First-principles data

low-density amorphous InGaZnO4 (4.75 g/cm³), Ga atom (neighbours O at 1.85, 1.87 and 1.89 Å; H at 1.63 Å; nearest metal Ga at 2.81 Å; 1.63 Å from the defect) at an O vacancy holding one H (charge +1; as H on metal; the missing O was bonded to 1 Ga and 2 Zn; nearest metals Ga at 1.8 Å, Zn at 2.1 Å, Zn at 2.8 Å, In at 3.1 Å and Ga at 3.7 Å) / DFT (r2SCAN) (remark: such values missed their lab check; a learned potential made the glass; the sign means little, as η is near 1) / quadrupole interaction constant C_Q of the ⁷¹Ga nucleus: 18.3 MHz / EFG asymmetry parameter η: 0.88
the gas-phase reaction AlH2(hfac) → Al(hfac) + H2, hfac: hexafluoroacetylacetonate / PBE0-D3(BJ) (remark: not checked against measurements) / reaction enthalpy at 298 K: 134.6 kJ mol⁻¹ / ΔS_reaction (T = 298 K, P = 1 bar): 124 J/(mol K)
δ3-molybdenum mononitride / RPBE//rev-vdW-DF2 (remark: not checked against measurements) / ΔfH at T = 298 K, harmonic, referenced to Mo(s) + N2(g) at p(N2) = 1 bar: -0.223 eV atom⁻¹
NEt3 adsorbed on diamond(100)-(2×1), with one H on each dimer atom, coverage 0.99 × 10¹⁴ cm⁻², molecular state / r²SCAN+rVV10 (remark: not checked against measurements) / adsorbate binding energy Eb (more negative = stronger binding): -0.50 eV